According to r2SCAN, rhombohedral Y2Fe17 has an average volume per atom of 13.8 Å^3/atom.
According to r2SCAN, Li10Hg2S7 (Cm, no. 8) has an average volume per atom of 17.8 Å^3/atom.
According to r2SCAN, CoNi (P4/nmm) has an average volume per atom of 10.7 Å^3/atom.
At the r2SCAN+rVV10 level, InRe3Te4Br2 (C2/m, no. 12) shows an average volume per atom of 27.7 Å^3/atom.